Sn<sub>2</sub>SSe, freestanding sheet by PBEsol -> ionization potential (IP) 4.29 eV